DFT results

amorphous SiO2 after drying, with 1.4 free OH/nm² and exposed, strained Si centers, C atom (in C6H10; bonded to 2 H and 2 C; one of 2 alike) of reacted 3-hexyne (inserted into a surface Si-O bond), θ = 0.69 nm⁻² | PBEsol ΔSCF on r²SCAN+rVV10 geometries (remark: not checked against measurements; one small patch, and a learned potential made the glass; the surface is metastable, as it has a lower form; other products may be lower) | core-level C 1s binding-energy shift (relative to C bonded to 2 H and 2 C in gaseous hexyne) -0.68 eV
Ru(0001), with a quarter layer of O in hcp hollows (2×2), C atom (bonded to 2 H, C and S) of intact adsorbed EtSH, coverage 0.99 per nm² | PBEsol ΔSCF on r²SCAN+rVV10 geometries (remark: not checked against measurements) | core-level C 1s binding-energy shift (relative to C bonded to 2 H, C and S in gaseous EtSH, after adding the adsorbate-free surface's work function) -1.40 eV
uncovered (110) face of molybdenum, C atom (in CH3In; bonded to 3 H and In) of reacted InMe3 (split into CH3In (on Mo) and 2 × CH3 (on Mo)), θ = 0.89 nm⁻² | r²SCAN ΔSCF on r²SCAN+rVV10 geometries (remark: not checked against measurements; other products may be lower; a charge-transfer final state, so the main line may lie higher) | ΔEB(C 1s) relative to gas-phase TMIn (C bound to 3 H and In), with Φ of the adsorbate-free surface added to the adsorbate's EB -1.15 eV | final-state (screening) part of the C 1s shift (relative to C bonded to 3 H and In in gaseous InMe3, after adding the adsorbate-free surface's work function) -2.03 eV
hydroxylated α-Al2O3(0001) surface with 15.3 bridging OH groups per nm², C atom (in C9H21O3Ti; bonded to 3 H and C; one of 6 alike) of the adsorbed product of the step O-H* + Ti(OiPr)4 → O-Ti(OiPr)3* + iPrOH, θ = 0.73 nm⁻² | r²SCAN ΔSCF on r²SCAN+rVV10 geometries (remark: not checked against measurements; the product may have lower forms) | core-level C 1s binding-energy shift (relative to C bonded to 3 H and C in gaseous Ti(OiPr)4) -1.23 eV | initial-state part of the C 1s shift (relative to C bonded to 3 H and C in gaseous Ti(OiPr)4) -0.52 eV | final-state (screening) part of the C 1s shift (relative to C bonded to 3 H and C in gaseous Ti(OiPr)4) -0.71 eV